Calculated properties

r²SCAN+rVV10 predicts that polar orthorhombic (Pca21) Hf0.5Zr0.5O2 with Se on 3.12% of the anion sites (stress-free, one quasi-random Hf16Zr16O62Se2 cell) has a mean anion polar displacement (fluorite reference) of 0.343 Å.
a mean-field microkinetic model on optB88-vdW//rev-vdW-DF2 (worse than guessing on published processes) predicts that thermal ALD of TaSi2 on Si-terminated TaSi2(10-12) from TaH3Cp2, then SiH4, then H2 (doses: 10 Pa for 2 s then 100 Pa for 10 s then 100 Pa for 10 s, with 5 s purges) (remark: this model missed its lab check; the model has no sink for the precursor's carbon, so any that stays limits growth; saturation is unsure, as dense layers rebuild the surface; no growth of TaSi2, with solid SiC favoured; that may be false, as this functional puts deposition too far uphill) has a net GPC (Si, 100 °C) of 0.00 atoms/nm², a net GPC (Ta, 100 °C) of 0.00 atoms/nm², a net GPC (Si, 200 °C) of 0.00 atoms/nm², a net GPC (Ta, 200 °C) of 0.00 atoms/nm², a net GPC (Si, 300 °C) of 0.00 atoms/nm² and a net GPC (Ta, 300 °C) of 0.00 atoms/nm².
r²SCAN ΔSCF on r²SCAN+rVV10 geometries gives a C atom (bonded to H and 2 C, and to Ru of the surface; one of 4 alike) of intact adsorbed benzotriazole on bare Ru(0001) (coverage 0.99 per nm²) (remark: not checked against measurements) a core-level C 1s binding-energy shift (relative to C bonded to H and 2 C in gaseous benzotriazole, a mean over 4 such atoms, after adding the adsorbate-free surface's work function) of -1.29 eV, an initial-state part of the C 1s shift (relative to C bonded to H and 2 C in gaseous benzotriazole, a mean over 4 such atoms, after adding the adsorbate-free surface's work function) of 1.39 eV and a final-state (screening) part of the C 1s shift (relative to C bonded to H and 2 C in gaseous benzotriazole, a mean over 4 such atoms, after adding the adsorbate-free surface's work function) of -2.68 eV.
r²SCAN ΔSCF predicts that an added N atom (bonded to 6 Ti at 2.00 to 2.08 Å; 2.1 Å into the electrode from the electrode's outer plane) at N on C's site (2.1 Å into the electrode from the electrode's outer plane) in a stack of Ti3AlC(001)/m-HfO2(001)/Ti3AlC(001) stack (remark: atoms' shifts narrowly missed their lab check; one small model of the interface; the stack's own moments are left out) has a N 1s BE (vs. EF, calibrated to one measured line) of 397.24 eV.
B3LYP-D4/C-PCM with no outer waters predicts that the Ge(C6H4O2)2(OH)2²⁻ ion in water solution (octahedral, singlet, ligand bound by 4 phenolic O; ligand, in any protonation state: catecholate) has a shortest bond length from Ge to the ligand's phenolic O of 1.931 Å, a longest bond length from Ge to the ligand's phenolic O of 1.965 Å and a Ge–O(hydroxide) bond distance of 1.866 Å.
HSE06 gives interstitial H in the HfO2/Ge(001) interface region (0.2 Å into the amorphous HfO2 from interface 1, the upper (001) face of Ge against HfO2, bonded to 1 O at charge +1, bonded to 1 O at charge -1) (remark: one site in one model) a net spin polarization N↑ − N↓ in charge state +1 of 0.00 μB, a shortest interatomic distance from the H atom to a bonded neighbour, O, charge state +1 of 0.965 Å and an IAO charge on the hydrogen atom (q = +1) of 0.39 e.
RPBE//r²SCAN+rVV10 gives the reaction N-H* + Ti(NMe2)4 → N-Ti(NMe2)3* + HNMe2 (first ligand exchange) on NH2/H-terminated AlN(10-10) (one NH2 per surface Al, one H per surface N) (in-plane supercell area of 0.93 nm²) (remark: r2SCAN+rVV10 missed its lab check on barriers; other bonds change too; the path ends above the lowest product, and the step's own rise may be far lower) a largest energy rise from any state to any later state along the reaction coordinate, including product desorption of 1.95 eV.
PBEsol on HSE06 geometries predicts that the Ti_Hf–In_Hf complex in baddeleyite-type hafnium(IV) oxide (charge 0, spin 1/2, about C1 symmetry, nucleus: O with 3 Hf at 2.14 to 2.22 Å and 1 Ti at 2.27 Å, 2.85 Å from the atom with the most spin) (remark: a lower, rearranged state exists) has a ¹⁷O Fermi contact term of -1.02 MHz, a ¹⁷O anisotropic HFCC A_aniso (A∥ = A_iso + 2A_aniso) of -2.94 MHz, a nuclear quadrupole coupling constant of ¹⁷O of -1.45 MHz and a net unpaired spin inside the atomic Voronoi polyhedron of 0.017 electrons.
r2SCAN gives zinc at the coincidence-lattice interface between Mo(110) and bcc Ta(110) (most stable site, one solute atom per 0.63 nm², matched at 9:8 surface cells, rotated by 19.5°, Ta strained by 1.1% and 1.1%) (remark: an idealized interface, with no sites tried inside the Ta; an atom of the conductor has entered the other material) a solute-to-nearest-Mo distance for the Zn solute of 2.59 Å, a solute-to-nearest-Ta distance for the Zn solute of 2.67 Å, a Bader partial charge of the Zn impurity atom of -0.66 e and an atomic volume of the Zn solute (Voronoi) of 15.6 Å3.
rev-vdW-DF2//r²SCAN+rVV10 predicts that the reaction Cl* → Cl(g) (desorption of a radical) at a surface In atom on otherwise clean InP(110) surface (with a bare neighbouring P atom, 1.47 nm² surface cell) (remark: not checked against measurements) has an energy change on desorption of 2.43 eV.
r²SCAN with semicore states predicts that an O atom (bonded to 1 Ga and 3 Zn at 1.88 to 2.09 Å) in a-InGaZnO (In:Ga:Zn = 1:3:6) (defect-free, melt-quenched sample 5) (remark: such values missed their lab check; a learned potential made the glass) has a ¹⁷O C_Q of 2.85 MHz.
r²SCAN on r²SCAN+rVV10 geometries predicts that a surface Al atom (bonded to 8 Al, and to F of the adsorbate; 0.3 Å above the adsorbate-free surface's top heavy atom; one of 2 alike) beside reacted MoF6 (split into F4Mo (on Al) and 2 × F (on Al)) on clean (111) surface of aluminum (0.91 nm⁻² coverage) (remark: other products may be lower) has an Al Bader charge (ground state) of 0.95 e, a Bader charge of Al with the core hole (hole charge included) of -0.29 e and a range (max − min) of Al 2p3/2 shifts over like atoms in the initial-state approximation of 0.24 eV.
RPBE on r²SCAN+rVV10 geometries gives a short-circuited Ru(0001)/Hf0.5Zr0.5O2(111)/Ru(0001) capacitor with a polar Pca2_1 film (6 cation planes thick, ordered alloy, hcp Ru strained to fit the film, abrupt single-domain model, polarization counted from cubic fluorite, with W in place of the metal of the electrode's first plane at its top interface) (remark: not checked against measurements) a difference in average electron barrier height of the two interfaces (polarization up minus down) of -0.26 eV and a ΔE (Pup state minus P_down state) of 0.10 J m⁻².
harmonic transition-state theory on rev-vdW-DF2 predicts that the formation of CH2CH2I* and H* from CH3CH2I* on the Rh(111) slab with Cp preadsorbed at a surface density of 1.9 nm⁻² (in-plane cell area 1.57 nm²) (remark: this method missed its lab check on clean surfaces' barriers; only an estimate, as no saddle converged; further bonds break past the saddle) has a log10(kf/s⁻¹) at 200 °C of 5.7, a log10(kf/s⁻¹) at 300 °C of 6.9 and a log10(kf/s⁻¹) at 400 °C of 7.7.
HSE06 on r²SCAN geometries gives an O atom (bonded to 2 Ga and 1 Zn; 3.69 Å from the defect) at interstitial H (charge -1; as H on metal; nearest metals Zn at 1.7 Å, Zn at 1.8 Å, Zn at 2.3 Å, Zn at 2.4 Å and Zn at 2.7 Å) in amorphous Ga-Zn oxide (Ga:Zn = 1:1) (remark: such values missed their lab check; a learned potential made the glass; usually not the lowest form at this charge; includes a lasting rearrangement of the glass) a ¹⁷O C_Q of 5.58 MHz.
r²SCAN+rVV10 gives the reaction Si-O + CH3OH → Si-OCH3 + H-O of one molecule with one Si-O bond in organosilicate glass (SiCOH) with one methyl group to each Si (modelled as Si22C22O33H66) (at one 1.63 Å bond picked as typical, with the attacked Si bonded to 3 O and 1 C, and the leaving O to 2 Si at an angle of 148° to the bond) (remark: the glass is a bond-switching model) a zero-point energy correction to the pre-reaction complex energy (relative to the free gas and the empty glass) of 0.07 eV, a transition-state ΔZPE with respect to the free molecule and the bare glass of -0.02 eV and a zero-point energy correction to the reaction energy (relative to the free gas and the empty glass) of 0.07 eV.
DD-PBE0 on HSE06 geometries gives the Vac_O–Ti_Mg complex in MgO (magnesium monoxide) (charge +1, spin 1/2, about C2v symmetry, nucleus: Ti with 5 O at 2.01 to 2.13 Å, part of the defect and with the most spin) (remark: not checked against measurements) an e²qQ/h of ⁴⁷Ti of 22.8 MHz.
DD-PBE0 on HSE06 geometries gives In on Ga's site next to a vacancy of Ga in wurtzite GaN in P63mc (charge -1, spin 1, about Cs symmetry, nucleus: Ga with 4 N at 1.92 to 1.95 Å, 1.93 Å from the atom with the most spin, mean of 2 alike) (remark: the sign means little, as η is near 1) a CQ(⁶⁹Ga) of -9.56 MHz.
LAK on r²SCAN geometries predicts that an O atom (bonded to 3 Ga and 1 Zn at 1.87 to 2.42 Å) in a-GaZnO (Ga:Zn = 5:1) (defect-free, melt-quenched sample 6) (remark: such values missed their lab check; a learned potential made the glass) has a ¹⁷O C_Q of 4.61 MHz.
r²SCAN+rVV10 predicts that the etch step (*Si)2(*SiCl)GeCl + Cl(g) → (*Si)(*SiCl)GeCl2 + *Si• (Cl• breaking the Ge-Si back bond, from the Ge side; Ge in place of the reacting Si atom) on Si(100)-(2×1), with one Cl on each dimer atom (1.18 nm² cell) has a new germanium–chlorine bond length in the product of 2.20 Å.
r²SCAN-D4/SMD//B3LYP-D4 with no outer waters gives the aqueous conversion of [WF3(OH)2(H2O)]⁻ (octahedral, triplet) to [WOF3(H2O)2]⁻ (octahedral, singlet) (balanced with H2O(l)) (remark: not checked against measurements; a species may have a lower form) a standard ΔG at 25 °C of 65.8 kJ mol⁻¹.
rev-vdW-DF2//r²SCAN+rVV10 gives the reaction CH3* + H* → CH4(g) (recombinative desorption) at two bonded surface atoms (In-CH3 and P-H) on otherwise clean InP(111)A-2×2 (A = 1.80 nm² per surface cell) (remark: not checked against measurements) an energy change of reaction, final state = separated products of -0.42 eV, a ΔE_rxn (adsorbed products, before desorption) of -0.53 eV and a ΔE_des of the gaseous product of 0.11 eV.
PBEsol on HSE06 geometries predicts that C on Al's site next to Mg on Al's site in α-Al2O3 in R-3c (charge +3, spin 3/2, about C1 symmetry, nucleus: Mg with 6 O at 1.94 to 2.11 Å, part of the defect, 3.57 Å from the atom with the most spin) (remark: the ground state is unsure; the isotropic part lacks core polarization) has an isotropic HFCC of magnesium-25 of -0.10 MHz and an axial component b of the ²⁵Mg hyperfine tensor (A∥ = A_iso + 2b) of -0.04 MHz.
HSE06-D3(BJ)//r²SCAN+rVV10 with a ωB97M-V cluster correction predicts that the etch step (*Ge)GeF3 + Br(g) → *Ge• + GeBrF3(g) (Br• breaking the last Ge-Ge back bond; once the site has reacted with 2 F2) on Ge(100)-(2×1):F with one F on each dimer atom (surface area of 1.28 nm² per cell) (remark: r2SCAN+rVV10 missed its lab check on barriers; a barrierless path may exist; any barrier to the etchant's arrival is left out; its electronic state is in doubt; semilocal DFT tends to lower or remove radicals' barriers; the saddle covers only a later part of the step) has an Ea from the initial state of the path of -0.09 eV.
HISS predicts that the K_i–C_O complex in low quartz (silicon(IV) oxide) (μ_tot(q = 0) = 1 μB, μ_tot(q = -1) = 0 μB) (remark: such barriers missed their lab check, and real ones can be far lower) has a classical e⁻ capture barrier (CCD curve crossing, q_initial = 0) of 1.51 eV and a nonradiative electron capture barrier in the Marcus approximation, charge state 0 before capture of 1.51 eV.
r2SCAN gives Ar solute at the Σ19 (116)/[1-10] symmetrical tilt grain boundary of bcc Mo (one impurity atom per 0.61 nm²) (remark: only its sign was checked against measurements) a Rice-Wang change in work of separation per solute atom, solute left in its as-cleaved position (negative if embrittling) of -4.32 eV and a change in work of separation per unit area (solute left in its as-cleaved position) of -1.13 J m⁻².
r2SCAN predicts that a Ga atom (bonded to 4 O; 2.29 Å from the defect) at an O vacancy (charge +2; the missing O was bonded to 3 Ga; nearest metals Ga at 2.1 Å, Ga at 2.3 Å, Ga at 2.7 Å, Ga at 2.7 Å and Ga at 3.8 Å) in amorphous In-Ga oxide (In:Ga = 1:5) (remark: not checked against measurements; a learned potential made the glass; without the cell's charged background, about 0.2 eV higher per unit of positive charge; with the core hole its sign may differ) has an initial-state contribution to the Ga 1s binding energy shift from the average over Ga atoms in the defect-free film of 0.54 eV and an initial-state chemical shift of the Ga 1s XPS binding energy from the same atom's defect-free value of 0.40 eV.
HSE06 gives O vacancy with added Cl near the amorphous Al2O3/amorphous SiO2 interface (0.6 angstroms inside the Al2O3 (amorphous) from interface 1) (remark: one site in one model; includes a wider rearrangement of the stack; its depth differs with its charge; not checked against measurements) a dissociation energy for release of a free Cl atom, defect charge q = 0 in both initial and final states of 1.42 eV and an energy released on binding a free Cl atom, with the Fermi level at the conduction-band minimum of amorphous Al2O3 of 3.62 eV.
DD-r²SCAN gives the Vac_Ga–S_O complex in monoclinic gallium sesquioxide (Ga site with 4 O at avg. 1.84 Å and O site with 4 Ga at avg. 2.01 Å, spin moment 1 μB for charge +2 and 0 μB for charge +1, metastable state at charges +2 and +1) (remark: it has rearranged away from the named sites; one charge is never the lowest (negative U); the same atoms are lower as another defect) a transition level ε(+2/+1) measured from the VBM of 2.37 eV and a transition level ε(+2/+1) measured down from the CBM of 3.17 eV.
r²SCAN molecular dynamics predicts that a primary Ga recoil in ordered In0.5Ga0.5As (CuAu-ordered zinc-blende lattice, recoiling atom coordinated by 4 As, 144-atom supercell at 0 K, launched along [0.32 -1 -0.62] (23° from the nearest bonded neighbour), 1.0 Å impact parameter on the As atom 2.3 Å ahead) has a highest kinetic energy reached by any atom except the primary knock-on atom after a recoil of 20.6 eV of 9.4 eV, a highest kinetic energy reached by any atom except the primary knock-on atom after a recoil of 22.6 eV of 10.2 eV and a highest kinetic energy reached by any atom except the primary knock-on atom after a recoil of 24.8 eV of 11.0 eV.
r²SCAN molecular dynamics gives one impact of a neutral 50 eV Ar atom on bare Cu(111) slab (polar angle of incidence 30°, impact parameters of 0.53 Å and 1.92 Å with respect to two first-layer Cu atoms, surface temperature 0 K) (remark: one trajectory, not a mean) a maximum depth d_max of Ar below the topmost host atom (negative above it) of -0.71 Å, a projectile–Cu d_min over the whole run of 1.27 Å and a highest recoil energy among the slab's copper atoms of 31.68 eV.
r2SCAN predicts that NiAl (nickel monoaluminide) in No. 221 (under uniaxial tension along [210], all other stress components relaxed) (remark: past the first instability in r2SCAN) has a smallest nickel–nickel separation at maximum stress between atoms that were neighbours at zero strain of 2.57 Å, a d_max(Ni–Ni) at peak stress over the neighbour pairs of the undeformed lattice of 4.01 Å, a smallest aluminum–aluminum separation at maximum stress between atoms that were neighbours at zero strain of 2.57 Å, a d_max(Al–Al) at peak stress over the neighbour pairs of the undeformed lattice of 4.01 Å, a smallest nickel–aluminum separation at maximum stress between atoms that were neighbours at zero strain of 2.51 Å and a longest Ni-Al distance at maximum stress among pairs that are neighbours in the undeformed lattice of 2.92 Å.